Computed values

crystal; symmetry; system; functional; remark; isotropic shear modulus μ (Hill approximation) [GPa]; E_VRH [GPa]; elastic stiffness coefficient c11 [GPa]; elastic stiffness coefficient c12 [GPa]; elastic stiffness coefficient c13 [GPa]; elastic stiffness coefficient c33 [GPa]
Y4FeNi3; I4/mmm; -; SevenNet-l3i5 (machine-learned potential); -; 15.94; 44.76; 96.59; 78.73; 55.63; 124.7
Ag2PtF6; P-3m1; -; PET-MAD-S 1.6 (machine-learned potential); doubtful: the cell is unstable against strain in DFT; 12.23; 34.37; 97.75; 52.13; 46.00; 71.04
CoPtNi6; P-6m2; -; EAM (force field); -; 70.55; 188.1; 306.4; 166.7; 113.5; 299.8
Rb5CuO2Te; P4/mmm; cell parameters taken from Cs5CuO2Te; SevenNet-0 (machine-learned potential); -; 6.17; 15.32; 17.13; 4.58; 6.94; 18.34